Sc2PdIn (space group F-43m) was studied in WC (remark: doubtful: a missing or small moment may come from starting with too little spin, or none), where its near-Fermi-level density of states (DOS, window half-width ≈ 0.2 eV) equals 1.678 states/eV per atom and its mean carrier speed at the Fermi energy equals 0.958 10⁵ m/s.
Within PBEsol, Ni2PdIn3 (space group Cmmm) (at 12 GPa) is found to have a near-Fermi-level density of states (DOS, window half-width ≈ 0.2 eV) of 0.447 states/eV per atom.
Within revPBE, body-centered cubic Au is found to have a near-Fermi-level density of states (DOS, window half-width ≈ 0.2 eV) of 0.279 states/eV per atom and a mean carrier speed at the Fermi energy of 14.18 10⁵ m/s.
IrO2 (space group P42/mnm) (-0.75% biaxial strain in the (001) plane) was studied in LDA, where its near-Fermi-level density of states (DOS, window half-width ≈ 0.2 eV) equals 0.436 states/eV per atom, its total energy per atom referenced to zero strain equals 1.844 meV/atom and its average in-plane normal stress (+ tensile, − compressive) equals -3.936 GPa.
Zn2AgAl (space group F-43m) was studied in AM05, where its near-Fermi-level density of states (DOS, window half-width ≈ 0.2 eV) equals 0.388 states/eV per atom and its mean carrier speed at the Fermi energy equals 12.27 10⁵ m/s.
RuNiGe4 (space group R-3m) (+2% strain along [11-20], no Poisson relaxation) was studied in r²SCAN, where its near-Fermi-level density of states (DOS, window half-width ≈ 0.2 eV) equals 0.451 states/eV per atom.
Within AM05, rhombohedral Bi (remark: doubtful) is found to have a near-Fermi-level density of states (DOS, window half-width ≈ 0.2 eV) of 0.067 states/eV per atom.
SrPd2As2 (space group I4/mmm) (+2% (001) biaxial strain) was studied in PBE (remark: doubtful: the k-mesh, or the interpolation on it, may be too coarse), where its near-Fermi-level density of states (DOS, window half-width ≈ 0.2 eV) equals 0.400 states/eV per atom.
When MnAu2 (I4/mmm) is measured, the ordered moment is 3.04 μB (tetragonal, for Mn, 290 K). Within WC, MnAu2 (space group I4/mmm) is found to have a near-Fermi-level density of states (DOS, window half-width ≈ 0.2 eV) of 0.312 states/eV per atom, a mean carrier speed at the Fermi energy of 8.020 10⁵ m/s, a spin polarization near E_F of -0.90 % and a largest single-site spin moment (m_max) of 3.828 Bohr magnetons.
Within LDA, TaNb2N3 (space group P-6m2) (+2.25% (0001) biaxial strain) is found to have a near-Fermi-level density of states (DOS, window half-width ≈ 0.2 eV) of 0.118 states/eV per atom, a total energy per atom referenced to zero strain of 25.93 meV/atom and an average in-plane normal stress (+ tensile, − compressive) of 16.89 GPa.
EuAg5 (space group P6/mmm) (+0.5% (0001) biaxial strain) was studied in PBE (remark: doubtful), where its near-Fermi-level density of states (DOS, window half-width ≈ 0.2 eV) equals 0.882 states/eV per atom and its spin polarization near E_F equals 54.00 %.
A two-dimensional (2D) nanosheet of Pt3Se4Te2 was studied in PBE, where its near-Fermi-level density of states (DOS, window half-width ≈ 0.2 eV) equals 0.266 states/eV per atom.
Within PBE, TiVO4 (space group I-4m2) is found to have a near-Fermi-level density of states (DOS, window half-width ≈ 0.2 eV) of 0.550 states/eV per atom, a spin polarization near E_F of 95.37 % and a largest single-site spin moment (m_max) of 0.976 Bohr magnetons.
Within PBE, rocksalt YSb (at a pressure of 3 GPa) is found to have a near-Fermi-level density of states (DOS, window half-width ≈ 0.2 eV) of 0.144 states/eV per atom.
KLaNb2O6 (space group P4/mmm) ([001]–[100] shear strain: +1.8%) was studied in PBE, where its near-Fermi-level density of states (DOS, window half-width ≈ 0.2 eV) equals 0.297 states/eV per atom, its total energy per atom referenced to zero strain equals 0.826 meV/atom and its shear component of the stress tensor equals 1.122 GPa.
Within r²SCAN, RuCuAl4 (space group P4/mmm) (-1% (001) biaxial strain) is found to have a near-Fermi-level density of states (DOS, window half-width ≈ 0.2 eV) of 0.311 states/eV per atom, a total energy per atom referenced to zero strain of 2.224 meV/atom and an average in-plane normal stress (+ tensile, − compressive) of -2.324 GPa.
YRu3Si2 (space group P6/mmm) (-2% (0001) biaxial strain) was studied in PBE (remark: doubtful: the k-mesh, or the interpolation on it, may be too coarse), where its near-Fermi-level density of states (DOS, window half-width ≈ 0.2 eV) equals 0.945 states/eV per atom.
Within r2SCAN+D3(BJ)-ATM, Sn4SiGe5 (space group Imm2) (+3% (001) biaxial strain) is found to have a near-Fermi-level density of states (DOS, window half-width ≈ 0.2 eV) of 0.059 states/eV per atom.
Within PBE, Cr2WMoN4 (space group Pmm2) (-0.75% (001) biaxial strain) is found to have a near-Fermi-level density of states (DOS, window half-width ≈ 0.2 eV) of 0.568 states/eV per atom, a spin polarization near E_F of 19.04 % and a largest single-site spin moment (m_max) of 1.222 Bohr magnetons.
Within r²SCAN, BaScInSi2 (space group Cmmm) (-1.2% (001) biaxial strain) is found to have a near-Fermi-level density of states (DOS, window half-width ≈ 0.2 eV) of 0.477 states/eV per atom.
AgSb2Au (space group Cmmm) was studied in PBEsol, where its near-Fermi-level density of states (DOS, window half-width ≈ 0.2 eV) equals 0.388 states/eV per atom and its mean carrier speed at the Fermi energy equals 12.32 10⁵ m/s.
CrTaTe4 (space group P-6m2) was studied in r²SCAN (remark: doubtful: the cells may be in different spin or electronic states, so their differences needn't come from the stated change), where its near-Fermi-level density of states (DOS, window half-width ≈ 0.2 eV) equals 0.733 states/eV per atom.
Within PBE, PtNi3SiGe3 (space group Pm) (-2.4% [001] uniaxial strain) is found to have a near-Fermi-level density of states (DOS, window half-width ≈ 0.2 eV) of 0.306 states/eV per atom, a total energy per atom referenced to zero strain of 3.459 meV/atom and an axial stress under uniaxial loading (tensile positive) of -3.148 GPa.
Pd3Ni3Si2 (space group Pmmm) was studied in PBE (remark: doubtful), where its near-Fermi-level density of states (DOS, window half-width ≈ 0.2 eV) equals 0.392 states/eV per atom.
PbCdSe2 (space group P-6m2) (constrained to the PbZnSe2 lattice) was studied in LDA, where its near-Fermi-level density of states (DOS, window half-width ≈ 0.2 eV) equals 0.325 states/eV per atom.
Within PBEsol, Ga4C (space group P-43m) is found to have a near-Fermi-level density of states (DOS, window half-width ≈ 0.2 eV) of 0.327 states/eV per atom.
Within r²SCAN, Zr4WSi5 (space group R-3m) (at a pressure of 6 GPa) is found to have a near-Fermi-level density of states (DOS, window half-width ≈ 0.2 eV) of 0.286 states/eV per atom.
Within PBEsol, Eu2MgO3 (space group Immm) (-2.4% biaxial strain in the (010) plane) is found to have a near-Fermi-level density of states (DOS, window half-width ≈ 0.2 eV) of 0.550 states/eV per atom, a spin polarization near E_F of 88.62 %, a largest single-site spin moment (m_max) of 6.588 Bohr magnetons, a total energy per atom referenced to zero strain of 15.05 meV/atom and an average in-plane normal stress (+ tensile, − compressive) of -7.700 GPa.
L1₀-ordered AuAg (+3% strain along [100], no Poisson relaxation) was studied in SCAN, where its near-Fermi-level density of states (DOS, window half-width ≈ 0.2 eV) equals 0.280 states/eV per atom and its mean carrier speed at the Fermi energy equals 12.66 10⁵ m/s.
AgCuAu2Sn2 (space group Immm) was studied in revTPSS, where its near-Fermi-level density of states (DOS, window half-width ≈ 0.2 eV) equals 0.357 states/eV per atom.
Within r²SCAN, Li4CoZnIn2 (space group R3m) is found to have a near-Fermi-level density of states (DOS, window half-width ≈ 0.2 eV) of 0.426 states/eV per atom.
Within PBE, WRu3 (space group Pmmm) is found to have a near-Fermi-level density of states (DOS, window half-width ≈ 0.2 eV) of 0.944 states/eV per atom and a mean carrier speed at the Fermi energy of 4.180 10⁵ m/s.